First-principles data

gaseous MoCl2(NCMe), name: (acetonitrile)dichloromolybdenum by CCSD(T)//ωB97X-D3(BJ) (remark: not checked against measurements) => vertical ionisation energy (VIE) 8.47 eV, adiabatic ionisation potential (AIP) for forming the rearranged cation 7.57 eV, VEA 1.41 eV
bare (100) face of TiN, reaction Ru(EtCp)2 → C14H17Ru* + H* (by C-H scission, on the surface's metal atoms; Ru(EtCp)2 = bis(ethylcyclopentadienyl)ruthenium) at a full inhibitor layer of butylphosphonic acid (bound by BuPO3H2 → PC4H10O3* + ½ H2; 5.6 per nm²), 1.78 nm² cell, gas at 10 Pa by transition-state theory on optB88-vdW//r2SCAN+rVV10 (remark: not checked against measurements; a surface atom is drawn up, over an unknown barrier; from a constrained structure, not a true saddle; its electronic state is in doubt; the final products' energy is unknown; with estimated vibrations) => log10 of net reaction events per site per second at 150 °C, disregarding competing reactions -110.2, log10 of net reaction events per site per second at 250 °C, disregarding competing reactions -89.3, log10 of net reaction events per site per second at 350 °C, disregarding competing reactions -75.1
disilicon dinitride oxide (space group Cmc2_1, No. 36), C substitutional on N adjacent to a N vacancy (C_N–V_N), charge +3, spin 1/2, about C1 symmetry, nucleus: O with 2 Si at 1.61 to 1.64 Å, 2.76 Å from the atom with the most spin by PBEsol on HSE06 geometries => isotropic part of the ¹⁷O hyperfine tensor -15.9 MHz, uniaxial hyperfine constant b of the oxygen-17 nucleus (A∥ = a + 2b) -4.49 MHz, ¹⁷O quadrupole coupling constant -4.91 MHz, net spin within the atom's Voronoi cell 0.029 electrons
amorphous carbon-doped silicon oxide (SiCOH) with a methyl/Si molar ratio of unity (represented by Si22C22O33H66), one NH3 molecule, at one cell's lowest site, centred 2.28 Å from the nearest atom of the undisturbed glass, closest contact H to H 2.31 Å by r2SCAN on r2SCAN+rVV10 geometries (remark: not checked against measurements; the glass is a bond-switching model) => E_sol (vs. free gas, < 0 if bound) -0.22 eV
CrB-type AlHf, averaged over orientations, single crystal with fully diffuse surfaces by r2SCAN with spin–orbit coupling + a Boltzmann size-effect model (remark: not checked against measurements; its bulk resistivity comes from a calculation that missed its lab check) => electrical resistivity at T = 295 K for a square cross-section interconnect line with 5 nm width 67.6 μΩ cm, electrical resistivity at T = 295 K for a square cross-section interconnect line with 10 nm width 49.4 μΩ cm, electrical resistivity at T = 295 K for a square cross-section interconnect line with 20 nm width 40.4 μΩ cm, electrical resistivity at T = 295 K for a square cross-section interconnect line with 50 nm width 35.4 μΩ cm
reaction cyclo[C(CH3)(Si)CHCHCHCH]* → (MeCp)* + Si* on Si-terminated PtSi(011) (axes b < a < c) by harmonic transition-state theory on optB88-vdW//rev-vdW-DF2 (remark: the same calculation in rev-vdW-DF2 missed its lab check on barriers) => log₁₀ of the forward rate constant k_f (s⁻¹) at 200 °C 8.1, log₁₀ of the forward rate constant k_f (s⁻¹) at 300 °C 9.3, log₁₀ of the forward rate constant k_f (s⁻¹) at 400 °C 10.1, 300 °C reverse rate constant per site at unit coverages, log10(k/s⁻¹) 9.0
diamond cubic silicon, interstitial C adjacent to interstitial O (C_i–O_i), charge 0, Cs symmetry by HSE06 at r2SCAN's lattice => ⟨d(C–Si)⟩ (defect C, 3 neighbors, 64-site cell, 1 k-point) 1.768 Å, ⟨d(O–Si)⟩ (defect O, 2 neighbors, 64-site cell, 1 k-point) 1.755 Å
H-capped Ge(111) with H bonded 1:1 to the top-layer Ge atoms, surface Ge atom (bonded to 4 Ge; 0.8 Å below the surface's top heavy atom; one of 9 alike) by PBEsol ΔSCF on r2SCAN+rVV10 geometries (remark: a 3p hole stands in for the 3d one) => Ge 3d5/2 core ionization energy (vacuum-level reference, calibrated using one measured peak) 33.89 eV, ΔBE(Ge 3d5/2) vs. the substrate peak 0.08 eV